First-principles data

r2SCAN+U+rVV10 run on NiZrSnO6 (P-1) finished: energy of formation = -2.1 eV per atom
r2SCAN+U run on La2FeVO6 (P-1) finished: energy of formation = -3.0 eV per atom
r2SCAN+rVV10 run on Hg2Zn3O5 (Pc) finished: energy of formation = -1.2 eV per atom
DFT (r2SCAN) run on CaSnO3 (Pnma) finished: energy of formation = -2.5 eV per atom
r2SCAN+U run on BaMnCrO6 (P1) finished: energy of formation = -2.2 eV per atom
DFT (r2SCAN) run on ScNi4Si3 (Cm) finished: energy of formation = -0.7 eV per atom
DFT (r2SCAN) run on Cr4TcMn5H10 (P4/mmm) finished: energy of formation = 0.0 eV per atom
DFT (r2SCAN) run on Al2WN4 (Fd-3m) finished: energy of formation = -1.0 eV per atom